Computed values

compound  symmetry  system  functional  mean surface energy [J/m²]  mean tensile surface stress averaged over directions [N/m]
hexagonal Zr3InN2 (10-11) surface  P6_3/mmc  terminated by In (out of InZrN), with Zr, ZrN (out of InZrN), Zr, N, InN (out of InZrN) and Zr beneath and, on the other side, terminated by Zr (out of InZrN), with N, In (out of InZrN), Zr, Zr, ZrN (out of InZrN) and N beneath  r2SCAN  1.66  2.5
half-Heusler YPdSb  F-43m  (100) surface, ending in Pd over YSb and, on the other side, ending in YSb over Pd  r2SCAN  1.15  0.7